compound & case & functional & remark & I$_{IR}$ per cell (in-plane, x + y) [km/mol] \\
\hline
otherwise H-terminated Si(110) & band of the Si-Cl stretch of Cl bonded to Si (mixed with the motion of the slab's own bonds; 3 modes per cell) at the reacting site after the step SiH2Cl2(g) → SiH2Cl* + Cl* (at two bonded surface atoms (bare Si and bare Si)), 1.3 nm² cell & PBEsol & not checked against measurements; the product may have lower forms; rough, from few k-points & 69 \\